Simulation summary

With B2GP-PLYP-D3(BJ)//ωB97X-D3(BJ), we obtain for the reaction CHFClI(g) + e⁻ → CHFCl⁻(g) + I(g) (remark: not checked against measurements) a thermochemical threshold Eth(0 K) of 0.96 eV.
With PBE0-D3(BJ)//ωB97X-D3(BJ), we obtain for dissociative electron ionisation of an isolated AuF2 molecule into AuF⁺, atomic fluorine and 2 outgoing electrons (remark: not checked against measurements) a thermochemical threshold Eth(0 K) of 13.92 eV.
Calculations on the gas-phase dissociative ionization e⁻ + 4-FC6H4NH2 → C6H6N (SMILES Nc1cc[c]cc1) + F⁺ + 2 e⁻ (parent molecule: 4-fluoroaniline) with ωB97M-V//ωB97X-D3(BJ) yield a thermochemical threshold Eth(0 K) of 22.94 eV.
Calculations on the gas-phase dissociative ionization e⁻ + AlMePh → AlPh + CH3⁺ + 2 e⁻ with ωB97M-V//ωB97X-D3(BJ) (remark: not checked against measurements) yield a thermochemical threshold Eth(0 K) of 11.51 eV.
Calculations on the gas-phase dissociative ionization e⁻ + SnH3(OMe) → SnH3 + OCH3⁺ (rearranged) + 2 e⁻ with CCSD(T)//ωB97X-D3(BJ) (remark: not checked against measurements) yield a thermochemical threshold Eth(0 K) of 10.50 eV.
With ωB97M-V//ωB97X-D3(BJ), we obtain for the reaction OsF3(g) + e⁻ → OsF2⁻(g) + F(g) (remark: not checked against measurements) a thermochemical threshold Eth(0 K) of 1.39 eV.
With B2GP-PLYP-D3(BJ)//ωB97X-D3(BJ), we obtain for the gas-phase electron-impact dissociative ionization CuI + e⁻ → Cu⁺ + I + 2e⁻ (remark: not checked against measurements; includes a large, rough spin-orbit shift) a thermochemical threshold Eth(0 K) of 10.59 eV.
With CCSD(T)//ωB97X-D3(BJ), we obtain for dissociative ionization of gaseous SiHCl2Br into SiHClBr + Cl⁺ + 2 e⁻ by electron impact (remark: not checked against measurements) a thermochemical threshold Eth(0 K) of 17.57 eV.
With PBE0-D3(BJ)//ωB97X-D3(BJ), we obtain for the gas-phase dissociative ionization e⁻ + SiH3(OPh) → SiH3 + OPh⁺ + 2 e⁻ (remark: not checked against measurements) a thermochemical threshold Eth(0 K) of 12.42 eV.
With B2GP-PLYP-D3(BJ)//ωB97X-D3(BJ), we obtain for the gas-phase electron-impact dissociative ionization Au(NH3) + e⁻ → NH3⁺ + Au + 2e⁻ (remark: not checked against measurements) a thermochemical threshold Eth(0 K) of 10.57 eV.
With ωB97M-V//ωB97X-D3(BJ), we obtain for the gas-phase dissociative ionization e⁻ + HNEtMe → CH2NHMe + CH3⁺ + 2 e⁻ (parent molecule: ethylmethylamine) a thermochemical threshold Eth(0 K) of 13.18 eV.
With r²SCAN-D4//ωB97X-D3(BJ), we obtain for the gas-phase dissociative electron attachment e⁻ + IrCl → Ir⁻ + Cl (remark: not checked against measurements; includes a large, rough spin-orbit shift) a thermochemical threshold Eth(0 K) of 2.12 eV.
With ωB97M-V//ωB97X-D3(BJ), we obtain for the gas-phase dissociative electron attachment e⁻ + Mo(EtCp)H2 → MoH2 + EtCp⁻ (remark: not checked against measurements) a thermochemical threshold Eth(0 K) of 1.83 eV.
With r²SCAN-D4//ωB97X-D3(BJ), we obtain for the gas-phase reaction e + Co(O)H2 → CoH2⁺ + O + 2e with rearrangement of the fragment ion (remark: not checked against measurements; the double hybrid and the other functionals disagree; a species has a lower, rearranged form; the neutral has a lower form) a thermochemical threshold Eth(0 K) of 11.54 eV.
With CCSD(T)//ωB97X-D3(BJ), we obtain for the gas-phase ion-pair formation e⁻ + SiH3 → SiH2⁺ + H⁻ + e⁻ (remark: not checked against measurements) a thermochemical threshold Eth(0 K) of 11.31 eV.
Calculations on the gas-phase dissociative ionization e⁻ + InH(OEt) → InH⁺ + OEt + 2 e⁻ with B2GP-PLYP-D3(BJ)//ωB97X-D3(BJ) (remark: not checked against measurements; a structure keeps a stray imaginary mode) yield a thermochemical threshold Eth(0 K) of 9.79 eV.